Computed values

The band of the C-C stretch of CH3 bonded to C (mixed with the rock of CH3 bonded to C; antisymmetric N-C stretch of CH2 bonded to C and N; the higher in wavenumber of 2 such; one mode per cell) at the reacting site before the step O-H* + O-SiH2(NEt2)* → (O)2SiH2* + HNEt2 (earlier: SiH2(NEt2)2 binds at O-H and loses NEt2 as HNEt2) on amorphous InGaZnO₄ surface with 6.9 OH groups per nm² (computational cell 1.2 nm² in area) was studied in r2SCAN+rVV10 (remark: not checked against measurements; one small patch, and a learned potential made the glass), where its integrated IR absorption intensity per cell, polarised along the surface normal equals 2.0 km/mol.
The band of the Si-O stretch of OH bonded to Si (mixed with the bend of OH bonded to Si; motion of the slab's own bonds; the lower in wavenumber of 2 such; one mode per cell) at the reacting site after the step O-HfCl3* + H2O2 → O-HfCl2(OOH)* + HCl (earlier: HfCl4 binds at O-H and loses Cl as HCl) on α-cristobalite SiO2(101) with 4.9 single silanols per nm² (1.6 nm² cell) was studied in GGA-PBEsol (remark: not checked against measurements; the product may have lower forms; rough, from few k-points), where its IR intensity per cell summed over both in-plane directions equals 89 km/mol.
The band of the Mo-N stretch of N bonded to two C and Mo (mixed with the skeletal bend at Mo bonded to three N and Si; symmetric N-C stretch of CH3 bonded to N; one mode per cell) at the reacting site after the step Si-H* + Mo(NtBu)2(NMe2)2 → Si-Mo(NtBu)2(NMe2)* + HNMe2 on Si(100)-(2×1), with one H on each dimer atom (1.2 nm² cell) was studied in GGA-PBEsol (remark: not checked against measurements; the product may have lower forms), where its integrated IR absorption intensity per cell, polarised along the surface normal equals 0.1 km/mol.
Within r2SCAN+rVV10, the band of the N-H stretch of weakly hydrogen-bonded NH bonded to two Si (one mode per cell) at the reacting site after the step O-H* + HfCl4 → O-HfCl3* + HCl on OH/NH-terminated β-Si₃N₄(0001) (6.0 OH nm⁻², 6.0 NH nm⁻²) (computational cell 1.5 nm² in area) (remark: not checked against measurements; the product may have lower forms) is found to have an integrated IR absorption intensity per cell, polarised along the surface normal of 13 km/mol.
Within GGA-PBEsol, the band of the W-F stretch of F bonded to W (one mode per cell) at the reacting site after the step WF6 → WF5* + F* on clean (0001) surface of ruthenium (computational cell 1.0 nm² in area) (remark: not checked against measurements; the product may have lower forms) is found to have an integrated IR absorption intensity per cell, polarised along the surface normal of 52 km/mol.
The band of the scissor of CH2 bonded to C and Zn (one mode per cell) at the reacting site after the step O-SiMe3* + ZnEt2 → O-ZnEt* + SiMe3Et (earlier: SiMe3(NMe2) binds at O-H and loses NMe2 as HNMe2) on hydroxylated α-Al2O3(0001), with 15.3 bridging OH per nm² (1.4 nm² cell) was studied in GGA-PBEsol (remark: not checked against measurements; another conformer than in r2SCAN+rVV10; the product may have lower forms), where its integrated IR absorption intensity per cell, polarised along the surface normal equals 2.4 km/mol.